DFT results

Compound & Space group & System & Functional & Remark & Vertical photoionization energy for electron emission from charge state -2 [eV] & Vertical emission energy for radiative hole capture at charge state -2 [eV] \\
\hline
wurtzite GaN & P63mc & interstitial O, net spin 1 μB at charge -1 and 0 μB at charge -2, in a metastable form at charge -2 & hybrid DFT (HSE06) & one charge is never the lowest (negative U); such energies were too low in their lab check & 1.82 & 1.39 \\